DFT results

indium zinc oxide (amorphous, 1 In per 5 Zn), Zn atom (bonded to 4 O; 2.75 Å from the defect) at interstitial H (charge -1; as H on metal; nearest metals Zn at 1.6 Å, Zn at 1.7 Å, Zn at 2.7 Å, Zn at 2.8 Å and In at 2.8 Å); r²SCAN (remark: not checked against measurements; a learned potential made the glass; usually not the lowest form at this charge; without the cell's charged background, about 0.2 eV higher per unit of positive charge; with the core hole its sign may differ); initial-state zinc 1s core-electron binding energy minus its mean value in the film without defects: 0.25 eV; initial-state Zn 1s core-level binding energy shift relative to the same atom in the defect-free structure: -0.12 eV
gallium zinc oxide (amorphous, 1 Ga per 2 Zn), O atom (bonded to 1 Ga and 2 Zn; 2.95 Å from the defect) at an O vacancy holding two H (charge +2; as one H on metal and a hydroxyl; the missing O was bonded to 2 Ga and 1 Zn; nearest metals Ga at 1.8 Å, Ga at 1.9 Å, Zn at 2.3 Å, Zn at 2.7 Å and Zn at 3.6 Å); HSE06 on r2SCAN geometries (remark: such values missed their lab check; a learned potential made the glass; the sign means little, as η is near 1); NQCC C_Q for ¹⁷O: 4.85 MHz
cubic Ge (Fd-3m), interstitial Pt at the (111) extrinsic stacking fault, defect charge of 0; r2SCAN (VASP); Bader charge of Pt at the lowest-energy site in or adjacent to the fault: -0.7 e; minimum Pt–Ge separation for the most stable site at or adjacent to the fault: 2.490 angstrom; Bader charge of Pt far from the fault: -0.7 e; shortest Pt–Ge bond length far from the fault: 2.497 angstrom; ΔV_rel at a site remote from the fault plane: 17.3 Å³
polar orthorhombic (Pca21) Hf0.5Zr0.5O2 with Y on 3.12% of the cation sites, Ga on 3.12% of the cation sites and compensating vacancies on 1.56% of the O sites, stress-free, one quasi-random Hf15Zr15YGaO63 cell, lowest unconstrained path found for polarization reversal in 32 formula units; HSE06 on r2SCAN+rVV10 geometries; calculated VBM–CBM gap (at the transition state): 5.42 eV
cubic TiN (Fm-3m), [010] step on the (100) surface, obtained from the unreconstructed stepped (601) surface with single-layer steps and 12.6 Å terraces; r2SCAN+rVV10 on rescaled PBEsol geometries (remark: this method missed its lab check); E_step per period along the step: 1025 meV; step formation energy β per unit length: 242.0 meV/Å
α-cristobalite SiO2(101) with 4.9 single silanols per nm², surface O atom (bonded to H, and to C of the adsorbate; accepting an H bond from O, donating an H bond to O; 1.3 Å above the adsorbate-free surface's top heavy atom) beside reacted COF2 (turned into CHF2O2 (with OH from the slab, on Si)), coverage 0.61 per nm²; PBEsol ΔSCF on r2SCAN+rVV10 geometries (remark: its lab check passed, but had no case like this; other products may be lower); O 1s XPS binding energy referred to the vacuum level of the surface before adsorption and calibrated to a single measured peak: 539.32 eV; E_B(O 1s) − E_B(substrate O 1s): 1.38 eV
Al-terminated NiAl(100) surface with one Al atom at 2.9 Å depth replaced by Ge; BEEF-vdW on rescaled rev-vdW-DF2 geometries (remark: the same calculation in rev-vdW-DF2 missed its lab check on pure metals; the clean slab may be magnetic); E_f(Ge_Al) with respect to solid Ge and Al: 1.21 eV
β-Si3N4, pair made of C incorporated on the N sublattice and C incorporated on the N sublattice (C_N–C_N), charge 0, on the N site with 3 Si at 1.73 Å, atom: C with 1 C at 1.70 Å and 3 Si at 1.88 Å, part of the defect; r2SCAN ΔSCF (remark: such values missed their lab check); C 1s binding energy minus that of carbon substituting for silicon in charge state 0: -5.97 eV; initial-state term of ΔE_B(C 1s) (reference: C on the Si site, defect charge 0): -5.63 eV; final-state contribution to the C 1s core-level shift relative to C on the Si site in charge state 0: -0.34 eV
an isolated pair of neutral Y and Ta atoms, lowest electronic state found, spin-unrestricted; scalar-relativistic ωB97M-V (remark: unlike r2SCAN's); number of excess majority-spin electrons at a distance of 0.9 Å: 0.00; number of excess majority-spin electrons at a distance of 1.4 Å: 2; number of excess majority-spin electrons at a distance of 1.5 Å: 2; number of excess majority-spin electrons at a distance of 1.6 Å: 2; number of excess majority-spin electrons at a distance of 1.8 Å: 2
the gas-phase ligand exchange TaBr5 + Si2H6 → TaHBr4 + SiH3SiH2Br; transition-state theory with Eckart tunneling on r2SCAN-D4//ωB97X-D3(BJ) (remark: not checked against measurements); log10(k_∞/cm³ molecule⁻¹ s⁻¹) at 100 °C: -25.0; log10(k_∞/cm³ molecule⁻¹ s⁻¹) at 200 °C: -22.8; log10(k_∞/cm³ molecule⁻¹ s⁻¹) at 300 °C: -21.3; log10(k_∞/cm³ molecule⁻¹ s⁻¹) at 400 °C: -20.3
CsCl-type ScCd, at the r2SCAN equilibrium geometry; LAK; ρ₀ × λ, isotropic constant electron mean free path: 11.9 ×10⁻¹⁶ Ω m²
monoclinic Ga2O3 (C2/m), cleavage along the (001) plane, β-Ga2O3 structure, b < c < a, β = 104°, cleaved between atomic layers 0.71 Å apart, both surfaces O-terminated; r2SCAN+rVV10 on r2SCAN geometries (remark: not checked against measurements; may depend on the slab's thickness); relaxed W_sep (1×1 cell, total for the two surfaces): 3.17 J m-2
reaction Cu(hfac)2(g) + 3 Al(CH3)3(g) → CuAl(s) + 2 Al(hfac)(CH3)2(g) + 5 CH3(g), hfac: hexafluoroacetylacetonate; ωB97M-V with measured sublimation enthalpies and rev-vdW-DF2's formation energy of the solid (remark: this method missed its lab check); enthalpy change of the reaction at 298 K: 3.55 eV
gas-phase dissociative ionization e⁻ + Fe(CO)3(SMe2) → Fe(CO)3 + Me2S⁺ + 2 e⁻; B2GP-PLYP-D3(BJ)//ωB97X-D3(BJ) (remark: not checked against measurements; a ground state's spin is unsure; spin-contaminated); minimum energy thermochemically required for the reaction at 0 K: 9.55 eV
wurtzite Ga0.75Sc0.25N doped with 12.5% Lu on the cation sites, fully relaxed Ga30Sc12Lu6N48 supercell, one special quasi-random structure; HSE (remark: not checked against measurements); kt²: 15.2 %
V_O in a-InGaZnO4, N = 168 atoms, sample 7; DD-PBE0 (remark: a learned potential made the glass; not checked against measurements); E_CBM − ε(+2/0), each charge state in its own ground-state site: 0.14 eV